Computed values

RhBi2 in P31m; r2SCAN+rVV10; formation energy -0.2 eV per atom